Computed values

indium monoselenide (0001) (R3m) covered by thulium oxide (110) (Ia-3) by r2SCAN+rVV10 with HSE06 band edges (remark: 4f levels left out) → valence band offset (Tm2O3 relative to InSe) -0.659 eV, conduction band offset (Tm2O3 relative to InSe) 3.86 eV
lanthanum fluorosulfide (101) (P4/nmm) covered by copper zinc germanium selenide (001) (I-42m), fit 2 by r2SCAN+rVV10 with HSE06 band edges → valence band offset (Cu2ZnGeSe4 relative to LaSF) 1.43 eV, conduction band offset (Cu2ZnGeSe4 relative to LaSF) -0.124 eV
KErTe2(10-14) (R-3m) covered by SiGe(110) (F-43m) by r2SCAN+rVV10 with HSE06 band edges (remark: 4f levels left out) → valence band offset (SiGe relative to KErTe2) 0.606 eV, conduction band offset (SiGe relative to KErTe2) -0.0324 eV
germanium(110) (Fd-3m) covered by magnesium silicon arsenide (101) (I-42d) by r2SCAN+rVV10 with HSE06 band edges → valence band offset (MgSiAs2 relative to Ge) -0.960 eV, conduction band offset (MgSiAs2 relative to Ge) 0.126 eV
Fd-3m MgAl2O4(111) on Fd-3m ZnGa2O4(111), fit 3 by r2SCAN+rVV10 with HSE06 band edges → valence band offset (MgAl2O4 relative to ZnGa2O4) -0.358 eV, conduction band offset (MgAl2O4 relative to ZnGa2O4) 2.49 eV
Cu2MgSiS4(010) (Pmn21) covered by rubidium hexachloroplumbate (111) (Fm-3m) by r2SCAN+rVV10 with HSE06 band edges → valence band offset (Rb2PbCl6 relative to Cu2MgSiS4) -1.41 eV, conduction band offset (Rb2PbCl6 relative to Cu2MgSiS4) -2.24 eV
magnesium telluride (10-10) (P63mc) covered by KHgF3(100) (Pm-3m) by r2SCAN+rVV10 with HSE06 band edges → valence band offset (KHgF3 relative to MgTe) -1.34 eV, conduction band offset (KHgF3 relative to MgTe) -2.29 eV
boron arsenide (111)B (F-43m) covered by rubidium hexachlorostannate (111) (Fm-3m) by r2SCAN+rVV10 with HSE06 band edges → valence band offset (Rb2SnCl6 relative to BAs) -3.16 eV, conduction band offset (Rb2SnCl6 relative to BAs) -1.14 eV